First-principles data

Task: estimate the r2SCAN result for the (1 1 1) surface plane of La5Ge6 (Cmmm).
Answer: workfunction 3.20 eV

Task: estimate the PBEsol result for the (0 4 1) surface plane of Hf2CuSi4 (Cmcm).
Answer: workfunction 4.84 eV

Task: estimate the r2SCAN result for the (100) surface of PrFeGe3 (I4mm).
Answer: workfunction 3.79 eV

Q: What does PBEsol give for the (1 1 0) surface plane of A15 Mo3Ir?
A: The workfunction is 4.39 eV.

Task: estimate the PBEsol result for the (110) surface of KSn3Te4 (Cmmm).
Answer: workfunction 2.96 eV

Q: What does r2SCAN give for the (11-22) surface plane of hexagonal Ni3N (no spin)?
A: The workfunction is 4.70 eV.

Task: estimate the r2SCAN+rVV10 result for the (2 1 0) surface plane of B2 RhGa (Pm-3m).
Answer: workfunction 4.66 eV

Task: estimate the r2SCAN result for the (101) surface of HoRh4Si2 (Pnma).
Answer: workfunction 4.47 eV

Q: What does r2SCAN give for the (1 1 0) surface plane of Ti2Pt3 (Cmcm)?
A: The workfunction is 4.10 eV.

Task: estimate the r2SCAN+rVV10 result for the (0001) surface plane of Bi2In2Te5 (P-3m1).
Answer: workfunction 4.64 eV

Task: estimate the r2SCAN result for the (1 0 0) surface plane of Ti4N5 (I4/m).
Answer: workfunction 4.29 eV

Task: estimate the r2SCAN result for the (1 1 0) surface plane of MgCoSi2 (Cmcm) (no spin).
Answer: workfunction 3.90 eV

Q: What does r2SCAN give for the (101) surface of Si2BSb (I-42d) (another cut)?
A: The workfunction is 4.62 eV.

Q: What does r2SCAN give for the (1 1 0) surface plane of Zr4Cu3 (I4/mmm)?
A: The workfunction is 3.95 eV.

Q: What does r2SCAN+rVV10 give for the (1 0 0) surface plane of Si2Te (I-42m)?
A: The workfunction is 4.56 eV.

Q: What does r2SCAN give for the (1 1 0) surface plane of L21 Co2NbAl?
A: The workfunction is 4.45 eV.

Q: What does r2SCAN give for the (1 0 2) surface plane of Hf2Ir (Pnma)?
A: The workfunction is 3.28 eV.

Q: What does r2SCAN give for the (1 1 0) surface plane of Sc5Se3 (Pnma)?
A: The workfunction is 3.04 eV.

Task: estimate the r2SCAN result for the (1 3 1) surface plane of Mg2Rh3Si (Cmmm).
Answer: workfunction 4.28 eV

Task: estimate the r2SCAN result for the (2 0 1) surface plane of RhTe2 (Pa-3).
Answer: workfunction 4.75 eV

Q: What does r2SCAN give for the (1 0 3) surface plane of Fe3Ni2 (I4/mmm)?
A: The workfunction is 4.50 eV.

Q: What does r2SCAN give for the (1 0 0) surface plane of Rh2ZrGa (I4/mmm)?
A: The workfunction is 4.07 eV.

Q: What does r2SCAN give for the (1 0 1) surface plane of La3Co4Si4 (Immm)?
A: The workfunction is 3.01 eV.

Task: estimate the r2SCAN+rVV10 result for the (110) surface of Sc4C5 (Pbam).
Answer: workfunction 3.95 eV

Task: estimate the r2SCAN result for the (1 0 3) surface plane of BaRh2P2 (I4/mmm).
Answer: workfunction 3.64 eV

Q: What does PBEsol give for the (10-14) surface of UTaC2 (R-3m)?
A: The workfunction is 3.14 eV.

Q: What does r2SCAN give for the (121) surface of La2IrCu3 (Pmmn)?
A: The workfunction is 3.21 eV.

Q: What does r2SCAN give for the (0 0 1) surface plane of Cu2Au (Cmcm)?
A: The workfunction is 4.72 eV.

Q: What does r2SCAN+rVV10 give for the (0 4 1) surface plane of PrGeBi (Cmcm)?
A: The workfunction is 4.36 eV.

Task: estimate the r2SCAN result for the (1-10) surface of Sr2FeIrO6 (P-1).
Answer: workfunction 5.04 eV

Q: What does PBEsol give for the (121) surface of ScHf4TaGe4 (P4/m)?
A: The workfunction is 3.94 eV.

Q: What does r2SCAN give for the (1 3 1) surface plane of Y5Si6 (Cmmm)?
A: The workfunction is 3.68 eV.